Computed values

crystal & space group & method & static permittivity behind the polarons & mean energy of the longitudinal polar phonons [meV] \\
\hline
Tl$_{2}$VO$_{8}$As & Amm2 & r2SCAN+rVV10 & 11.6 & 49 \\